Calculated properties

Formula  Space group  System  Theory  Remark  Net magnetic moment [μB/atom]  measured
NiCo6Ag  #123  -  DFT-r2SCAN  -  1.52  -
Ba2MnN3  P-1  -  WC  -  0.00  -
Cs2UI6  #164  -  DFT-PBEsol  -  0.22  -
U2RuC2  #139  -  DFT (LDA)  -  0.00  -
Fe3Zn  #225  -  WC  -  1.67  -
Ac2CrAlO6  P4/mmm  -  M05-2X  not the ground state  0.30  -
LiVBr4  #10  spins up-up-down  rVV10  -  0.11  -
Sc4CoCu3  #123  -  DFT-r2SCAN  doubtful  0.07  -
MgLa2CoCu  P4/mmm  on the lattice of MgLa2CoAg  AM05  -  0.00  -
La6GdSe8  #225  -  DFT-HSE06  -  0.49  -
CsUAgS3  #63  -  r2SCAN+SOC  -  0.32  -
NiC2N2SeS  #8  spins up-up-down  DFT (LDA)  -  0.10  -
MnPt4Cd3  #47  -  DFT-HSE06  -  0.60  -
CmS2  #225  -  PBEsol+U+SOC  -  1.98  -
PbCuF4  C2/m  -  DFT-PBEsol  -  0.17  -
C14H24N2NiO15P4  C2/c  -  optB86b-vdW+U  -  0.03  -
Fe6Co2MnNi  #99  -  DFT-HSE06  doubtful: the cell isn't fully relaxed  2.61  -
TiAu3  #221  -  HISS  -  0.62  -
Co2Pd2Pt  I4mm  on the lattice of Co2Pd2Ni  DFT-r2SCAN  -  0.93  -
MgAg2MnO4  #10  -2.25% biaxial strain in the (001) plane  DFT-r2SCAN  -  0.38  -
NbCo2  P63/mmc  -0.8% biaxial strain in the (0001) plane  DFT-r2SCAN  doubtful  0.85  -
NaHoS2  #166  -  r2SCAN50  not the ground state  1.00  -
NiNbGe2  P4/nmm  spins ferromagnetic  DFT-PBEsol  -  0.08  -
dhcp Co  -  -  DFT-PBEsol  -  1.59  Co (phase not stated): saturation moment per atom = 1.71 μB (ground state)
Fe7Cr6  #166  +1% biaxial strain in the (0001) plane  DFT-PBEsol  doubtful  0.26  -
NiCrSb2  #194  -  DFT-PBEsol  not the ground state  0.53  -
Gd6CoTe2  #189  -  DFT-HSE06  doubtful  5.14  -
LiMnN  Pmn21  -  AM05+SOC  -  0.30  -
Hf5Mn4Cu  #123  -  HISS  doubtful: it relaxed to a cell whose proportions differ from the given one's by over 8%  0.76  -
FeGa  #221  -  DFT-PBEsol  -  0.34  -
KFeF6  R-3  -  DFT-HSE06  -  0.38  -
Fe6NO  #148  -  DFT-PBEsol  -  1.45  -